| compound | method | remark | result |
|---|---|---|---|
| GaN(110) [F-43m]/RuTe$_{2}$(110) [Pa-3] interface, lattice match 2 | r2SCAN+rVV10 with HSE06 band edges | - | VBO (GaN relative to RuTe$_{2}$) -1.01 eV; CBO (GaN relative to RuTe$_{2}$) 1.30 eV |
| NaCl(100) [Fm-3m]/LaN(100) [Fm-3m] interface | r2SCAN+rVV10 with HSE06 band edges | - | VBO (NaCl relative to LaN) -3.70 eV; CBO (NaCl relative to LaN) 2.35 eV |
| R-3 MgTiO3(0001) on R-3 ZnTiO3(0001) | r2SCAN+rVV10 with HSE06 band edges | - | VBO (MgTiO$_{3}$ relative to ZnTiO$_{3}$) -0.0516 eV; CBO (MgTiO$_{3}$ relative to ZnTiO$_{3}$) 0.454 eV |
| ZnSe(100) [F-43m]/SiS$_{2}$(010) [Ibam] interface | r2SCAN+rVV10 with HSE06 band edges | - | VBO (ZnSe relative to SiS$_{2}$) 1.91 eV; CBO (ZnSe relative to SiS$_{2}$) 0.371 eV |
| P42/nmc ZrO2(001) on C2221 Y3TaO7(010), fit 2 | r2SCAN+rVV10 with HSE06 band edges | - | VBO (ZrO$_{2}$ relative to Y$_{3}$TaO$_{7}$) -1.75 eV; CBO (ZrO$_{2}$ relative to Y$_{3}$TaO$_{7}$) -1.12 eV |
| SrF$_{2}$(111) [Fm-3m]/RbHoSe$_{2}$(0001) [R-3m] interface | r2SCAN+rVV10 with HSE06 band edges | 4f levels left out | VBO (SrF$_{2}$ relative to RbHoSe$_{2}$) -6.63 eV; CBO (SrF$_{2}$ relative to RbHoSe$_{2}$) -0.119 eV |
| P63/mmc WSe2(0001) on F-43m BN(110) | r2SCAN+rVV10 with HSE06 band edges | - | VBO (WSe$_{2}$ relative to BN) 2.99 eV; CBO (WSe$_{2}$ relative to BN) -1.38 eV |
| MoSe$_{2}$(0001) [P6$_{3}$/mmc]/CrCl$_{3}$(0001) [R-3] interface | r2SCAN+rVV10 with HSE06 band edges | - | VBO (MoSe$_{2}$ relative to CrCl$_{3}$) 2.77 eV; CBO (MoSe$_{2}$ relative to CrCl$_{3}$) 0.260 eV |
| NdAlO$_{3}$(0001) [R-3c]/B$_{6}$O(0001) [R-3m] interface | r2SCAN+rVV10 with HSE06 band edges | 4f levels left out | VBO (NdAlO$_{3}$ relative to B$_{6}$O) -1.17 eV; CBO (NdAlO$_{3}$ relative to B$_{6}$O) 1.70 eV |
| KTaO$_{3}$(110) [Pm-3m]/Bi$_{2}$O$_{2}$Se(103) [I4/mmm] interface | r2SCAN+rVV10 with HSE06 band edges | - | VBO (KTaO$_{3}$ relative to Bi$_{2}$O$_{2}$Se) -1.97 eV; CBO (KTaO$_{3}$ relative to Bi$_{2}$O$_{2}$Se) 0.506 eV |
| Cmcm CaSO4(010) on P2/c ScTaO4(010), fit 2 | r2SCAN+rVV10 with HSE06 band edges | - | VBO (CaSO$_{4}$ relative to ScTaO$_{4}$) -0.992 eV; CBO (CaSO$_{4}$ relative to ScTaO$_{4}$) 1.43 eV |
| Pnma YAlO3(110) on Cmce Bi2TeO6(110) | r2SCAN+rVV10 with HSE06 band edges | - | VBO (YAlO$_{3}$ relative to Bi$_{2}$TeO$_{6}$) -0.310 eV; CBO (YAlO$_{3}$ relative to Bi$_{2}$TeO$_{6}$) 4.08 eV |
| CdF$_{2}$(110) [Fm-3m]/CaGeN$_{2}$(001) [I-42d] interface, lattice match 2 | r2SCAN+rVV10 with HSE06 band edges | - | VBO (CdF$_{2}$ relative to CaGeN$_{2}$) -4.43 eV; CBO (CdF$_{2}$ relative to CaGeN$_{2}$) -3.21 eV |
| OsSb$_{2}$(010) [Pnnm]/ZnSiN$_{2}$(100) [Pna2$_{1}$] interface | r2SCAN+rVV10 with HSE06 band edges | - | VBO (OsSb$_{2}$ relative to ZnSiN$_{2}$) 1.88 eV; CBO (OsSb$_{2}$ relative to ZnSiN$_{2}$) -2.11 eV |
| NaBr(110) [Fm-3m]/RbHoSe$_{2}$(10-14) [R-3m] interface, lattice match 3 | r2SCAN+rVV10 with HSE06 band edges | 4f levels left out | VBO (NaBr relative to RbHoSe$_{2}$) -2.06 eV; CBO (NaBr relative to RbHoSe$_{2}$) 0.717 eV |
| KF(100) [Fm-3m]/BaTe$_{3}$(001) [P-42$_{1}$m] interface | r2SCAN+rVV10 with HSE06 band edges | - | VBO (KF relative to BaTe$_{3}$) -1.81 eV; CBO (KF relative to BaTe$_{3}$) 5.21 eV |
| Pm-3m KMgF3(110) on Fd-3m MgAl2O4(110), fit 2 | r2SCAN+rVV10 with HSE06 band edges | - | VBO (KMgF$_{3}$ relative to MgAl$_{2}$O$_{4}$) -2.64 eV; CBO (KMgF$_{3}$ relative to MgAl$_{2}$O$_{4}$) -0.115 eV |
| Xe(110) [Fm-3m]/InAs(110) [F-43m] interface | r2SCAN+rVV10 with HSE06 band edges | - | VBO (Xe relative to InAs) -3.36 eV; CBO (Xe relative to InAs) 3.32 eV |
| Fm-3m NaCl(100) on P42/nmc HfO2(100), fit 2 | r2SCAN+rVV10 with HSE06 band edges | - | VBO (NaCl relative to HfO$_{2}$) -0.541 eV; CBO (NaCl relative to HfO$_{2}$) -0.160 eV |
| SrF$_{2}$(110) [Fm-3m]/ScAlO$_{3}$(001) [Pnma] interface, lattice match 2 | r2SCAN+rVV10 with HSE06 band edges | - | VBO (SrF$_{2}$ relative to ScAlO$_{3}$) -3.09 eV; CBO (SrF$_{2}$ relative to ScAlO$_{3}$) -0.555 eV |
| HgCdTe$_{2}$(100) [P-4m2] [zincblende (110)]/Al$_{2}$O$_{3}$(01-12) [R-3c] interface | r2SCAN+rVV10 with HSE06 band edges | - | VBO (HgCdTe$_{2}$ relative to Al$_{2}$O$_{3}$) 3.18 eV; CBO (HgCdTe$_{2}$ relative to Al$_{2}$O$_{3}$) -4.58 eV |
| Fm-3m MgO(100) on I4/mmm Ba2PbO4(001) | r2SCAN+rVV10 with HSE06 band edges | - | VBO (MgO relative to Ba$_{2}$PbO$_{4}$) -0.0213 eV; CBO (MgO relative to Ba$_{2}$PbO$_{4}$) 4.26 eV |
| NaCl(100) [Fm-3m]/ZnCl$_{2}$(010) [Pna2$_{1}$] interface | r2SCAN+rVV10 with HSE06 band edges | - | VBO (NaCl relative to ZnCl$_{2}$) -0.236 eV; CBO (NaCl relative to ZnCl$_{2}$) 0.882 eV |
| SnS(100) [Pnma]/In$_{6}$S$_{7}$(001) [P2$_{1}$/m] interface | r2SCAN+rVV10 with HSE06 band edges | - | VBO (SnS relative to In$_{6}$S$_{7}$) 0.706 eV; CBO (SnS relative to In$_{6}$S$_{7}$) 1.23 eV |
| TlCl(100) [Pm-3m]/K$_{2}$PtS$_{2}$(011) [Immm] interface | r2SCAN+rVV10 with HSE06 band edges | - | VBO (TlCl relative to K$_{2}$PtS$_{2}$) -1.30 eV; CBO (TlCl relative to K$_{2}$PtS$_{2}$) -1.44 eV |
| CaS(100) [Fm-3m]/In$_{6}$S$_{7}$(101) [P2$_{1}$/m] interface | r2SCAN+rVV10 with HSE06 band edges | - | VBO (CaS relative to In$_{6}$S$_{7}$) -1.09 eV; CBO (CaS relative to In$_{6}$S$_{7}$) 1.60 eV |
| NaCl(100) [Fm-3m]/Bi$_{2}$OS$_{2}$(001) [P4/nmm] interface | r2SCAN+rVV10 with HSE06 band edges | - | VBO (NaCl relative to Bi$_{2}$OS$_{2}$) -2.32 eV; CBO (NaCl relative to Bi$_{2}$OS$_{2}$) 3.43 eV |
| AlN(10-10) [P6$_{3}$mc]/CuGaO$_{2}$(11-20) [R-3m] interface | r2SCAN+rVV10 with HSE06 band edges | - | VBO (AlN relative to CuGaO$_{2}$) -0.318 eV; CBO (AlN relative to CuGaO$_{2}$) 2.89 eV |
| SrCl$_{2}$(110) [Fm-3m]/SiO$_{2}$(01-11) [P3$_{2}$21] interface | r2SCAN+rVV10 with HSE06 band edges | - | VBO (SrCl$_{2}$ relative to SiO$_{2}$) 0.433 eV; CBO (SrCl$_{2}$ relative to SiO$_{2}$) -0.784 eV |
| MgBr$_{2}$(0001) [P-3m1]/Sm$_{2}$O$_{2}$S(0001) [P-3m1] interface | r2SCAN+rVV10 with HSE06 band edges | 4f levels left out | VBO (MgBr$_{2}$ relative to Sm$_{2}$O$_{2}$S) -2.63 eV; CBO (MgBr$_{2}$ relative to Sm$_{2}$O$_{2}$S) -1.10 eV |
| Pnma lanthanum chromite (001)/Fd3̄m silicon (110) heterojunction | r2SCAN+rVV10 with HSE06 band edges | - | VBO (LaCrO$_{3}$ relative to Si) -2.31 eV; CBO (LaCrO$_{3}$ relative to Si) 0.983 eV |
| InTaO$_{4}$(010) [P2/c]/C(100) [Fd-3m] interface | r2SCAN+rVV10 with HSE06 band edges | - | VBO (InTaO$_{4}$ relative to C) -2.94 eV; CBO (InTaO$_{4}$ relative to C) -2.88 eV |